1. hydroxylated (-111) surface of monoclinic HfO2 with 2.3 terminal and 2.3 bridging OH groups per nm², surface O atom (bonded to H and Hf, and to Al of the adsorbate; 0.4 Å above the adsorbate-free surface's top heavy atom) beside intact adsorbed AlHMe2, coverage 0.76 per nm²: r²SCAN ΔSCF on r²SCAN+rVV10 geometries (remark: its lab check passed, but had no case like this; a bond of the surface opens) O 1s binding energy (referenced to the vacuum level of the adsorbate-free surface, calibrated to one measured line) 537.14 eV, O 1s relative binding energy (substrate line set to zero) 1.94 eV, O 1s CLS in the initial-state approximation, relative to the substrate peak 0.56 eV, final-state contribution to the O 1s core-level shift relative to the substrate peak 1.38 eV
2. (101)-oriented alpha-cristobalite SiO2 with a silanol number of 4.9 OH/nm2 (all single silanols), reaction O-SiH3* + glycol → O-SiH2(OCH2CH2OH)* + H2 (co-reactant's ligand exchange; following O-H* + SiH3(NiPr2) → O-SiH3* + HNiPr2; the grafted Si is bonded to one O of the surface), 1.63 nm² cell: transition-state theory on HSE06-D3(BJ)//r²SCAN+rVV10 with a CCSD(T) cluster correction (remark: r2SCAN+rVV10 missed its lab check on barriers; a higher saddle may lie on the way) log10(kf/s⁻¹) at 300 °C starting from the adsorbed pre-reaction complex -1.8, log10(kf/s⁻¹) at 400 °C starting from the adsorbed pre-reaction complex 0.2